{"formula": "adsorbate-free RuO2(110)", "case": "ordered monolayer of the amine C12H27N (R-NH2 → RNH2*, R = dodecyl), 3.4 molecules per nm², 2 per cell", "xc": "rev-vdW-DF2", "remark": "r2SCAN+rVV10's magnetism here may be an artefact; without spin, though the layer may be magnetic", "number of tail bonds in the gauche conformation [per cell]": 0, "average number of bonds anchoring the adsorbate to the surface [per molecule]": 1, "average N–Ru bond length (molecule–surface) [Å]": 2.18}